NiTiSnS3 [P21/m] by HSE → calculated least direct gap 0.58 eV, calculated band gap with spin-orbit coupling 0.55 eV, calculated least direct gap with spin-orbit coupling 0.58 eV